DFT results

chalcopyrite BeSiAs₂ was studied in Boltzmann equation in r²SCAN+rVV10, where its coherence fraction κC/(κP + κC) at 300 K from r2SCAN BTE calculations equals 0.34 %, its ratio of largest to smallest principal lattice thermal conductivity at 300 K from the phonon Boltzmann equation at the r²SCAN level equals 1.02, its 300 K lattice thermal conductivity (LTC) in the lowest-κ direction from r2SCAN Boltzmann transport calculations equals 126.28 W m⁻¹ K⁻¹, its mean phonon Γ/ω at 300 K (r2SCAN BTE) equals 0.20 % and its average lattice thermal conductivity at 300 K (r2SCAN+rVV10) equals 127.09 W m⁻¹ K⁻¹.

ZrCa₆O₈ (Fm3̄m, no. 225) was studied in Boltzmann equation in r²SCAN, where its coherence fraction κC/(κP + κC) at 300 K from r2SCAN BTE calculations equals 5.56 %, its ratio of largest to smallest principal lattice thermal conductivity at 300 K from the phonon Boltzmann equation at the r²SCAN level equals 1.00, its 300 K lattice thermal conductivity (LTC) in the lowest-κ direction from r2SCAN Boltzmann transport calculations equals 7.47 W m⁻¹ K⁻¹, its mean phonon Γ/ω at 300 K (r2SCAN BTE) equals 1.94 % and its average lattice thermal conductivity at 300 K (r2SCAN) equals 7.47 W m⁻¹ K⁻¹.